HfW2SiC4 in P3m1 | HSE06 hybrid DFT | formation energy per atom: 0.28 eV per atom